MgCd7SSe7 (P3m1) by DFT (LDA) => volume 27 Å³ per atom
Hf2TiGeO8 (Cmm2) by DFT-r2SCAN => calculated band gap 2.6 eV
Lu6In3PN2 (C2/m) by HSE12s => calculated band gap 0.0 eV
Ba3Pd3Zn3CdSi2 (Cm) by MACE-MPA-0 (machine-learned potential) => bulk modulus 41 GPa
ZrPt3S3Se5 (Pm) by r2SCAN+D3(BJ) => calculated smallest direct gap 0.663 eV
Cd5Al3 (P4/mmm) by DFT-PBEsol (remark: without LO-TO splitting) => highest zone-center phonon 199 cm⁻¹
CaAg3Ga2 (Cmmm), -1% biaxial strain in the (001) plane by optB88-vdW => calculated band gap 0.0 eV
PbNi2Sn2O7 (I4/mmm) by DFT-HSE06 (remark: not the ground state) => lowest optical phonon at the zone centre (negative if imaginary) -73.87 cm⁻¹
Zr2ZnGa (P4/mmm) by DFT-PBEsol => lowest optical phonon at the zone centre (negative if imaginary) 119.9 cm⁻¹
Y4BiAsO4 (Cmmm) by TM => formation energy -2.8 eV per atom
Sr3PdAs4 (Immm), +2.4% biaxial strain in the (001) plane by DFT-PBEsol => volume 27 Å³ per atom
LuScTa2O8 (P2) by HSE06+BSE (remark: doubtful) => binding energy of the lowest direct exciton 0.715 eV, refractive index at 589 nm with excitons 2.224
Cd5ZnTe4Se2 (Cm) by DFT-r2SCAN => calculated band gap 1.0 eV
CuAuSn (F-43m) by DFT-r2SCAN => density of states within about 0.2 eV of the Fermi level 0.326 states/eV per atom, mean Fermi velocity 12.65 10⁵ m/s, shear modulus (Hill average) 18.06 GPa, Young's modulus (Hill average) 51.10 GPa, elastic constant C11 121.1 GPa, elastic constant C12 89.32 GPa
Li2MgCl2Br2 (Cmmm) by PET-MAD-S 1.6 (machine-learned potential) => bulk modulus 25 GPa
TiV2WN4 (P3m1) by r2SCAN+SOC => density of states within about 0.2 eV of the Fermi level 0.295 states/eV per atom
AlAs, -0.75% biaxial strain in the (001) plane by SG4 => energy relative to the unstrained cell 0.884 meV/atom, mean in-plane stress, positive in tension -0.810 GPa
Zn4S2SeTe (I-42m) by TPSSh => calculated smallest direct gap 2.115 eV
ScInN2 (P2/m) by DFT-PBEsol => volume 12 Å³ per atom
MgCdO2 (R-3m), +1.6% biaxial strain in the (0001) plane by PBEsol+D3(BJ) => volume 11 Å³ per atom
Pb2CaSbBr2Cl (P4/mmm) by WC => density of states within about 0.2 eV of the Fermi level 0.136 states/eV per atom
GeTi3O8 (P2/m) by rigid-ion Morse (force field) => volume 10 Å³ per atom
HfTiZnIn (P4mm), -1.2% biaxial strain in the (001) plane by PET-OMAD-S (machine-learned potential) (remark: without LO-TO splitting) => highest zone-center phonon 235 cm⁻¹
ZnAl2SnP4 (I-42m) by DFT-PBEsol => bulk modulus 80 GPa
NaAlS2 (C2) by DFT-r2SCAN => lowest optical phonon at the zone centre (negative if imaginary) 67.50 cm⁻¹, mean electronic relative permittivity 2.537, long-wavelength refractive index (mean over directions) 1.593
Cd2Zn2SeTe3 (Pmm2) by DFT-PBEsol (remark: doubtful) => hole mass (harmonic mean over directions) 0.154 m_e
Ta2NbVN4 (P4mm) by r2SCAN+rVV10 (remark: not the ground state; doubtful) => volume 10 Å³ per atom
Ba2Se3S (P1) by SCAN (remark: doubtful: it includes the strain energy of another functional's geometry) => formation energy -1.6 eV per atom
AgGeSeS2 (C2/m) by optB88-vdW => calculated band gap 0.0 eV
In3AlSb3As (Cm), -0.5% uniaxial strain along [100] by B3PW91 => calculated smallest direct gap 0.927 eV
MgSc2CSb (P4/mmm) by DFT-HSE06 => lowest optical phonon at the zone centre (negative if imaginary) 132.1 cm⁻¹
Zn4SSe2Te (Pmm2) by HISS => electron effective mass 0.16 electron masses